Calculations on C15 HfW<sub>2</sub> in Fd-3m, no. 227 with optB86b-vdW yield a near-Fermi-level density of states (DOS, window half-width ≈ 0.4 eV) of 0.451 states/eV per atom.
With PET-OMat-S (machine-learned potential), we obtain for KNaI2 in R-3m a c<sub>44</sub> of 8.55 GPa, an isotropic Poisson ratio (VRH) of 0.279, a polycrystalline longitudinal elastic wave velocity v<sub>l</sub> of 2.580 km/s, a transverse acoustic velocity v<sub>T</sub> in polycrystalline form of 1.428 km/s and a Debye temperature (elastic) of 138.2 K.
Calculations on the (100) face of YTeF in P4/nmm, no. 129 (12.2 Å film) with PBE0@PBE yield a calculated smallest direct gap of 2.383 eV.
With GGA-PBE, we obtain for the (0001) face of Lu in P6<sub>3</sub>/mmc, no. 194 (10.9 Å film) a surface formation energy of 1.15 J/m2.
Calculations on the (11-20) face of FeMnSSe in R3m, no. 160 (3.5 Å film) with r²SCAN (remark: doubtful) yield a vacuum work function of 4.89 eV.
Calculations on SrCu2S2 in I4/mmm with LDA yield a mean atomic volume of 16.7 A^3/atom.
With GGA-PBE, we obtain for the As<sub>S</sub> defect in wurtzite ZnS in P6<sub>3</sub>mc, no. 186 (1 in 18) a substitution energy E<sub>sub</sub> of 2.58 eV.
With GGA-PBEsol, we obtain for the (110) surface of BTaO4 in I41/amd (6.6 Å film) an ionization potential (IP) of 7.98 eV.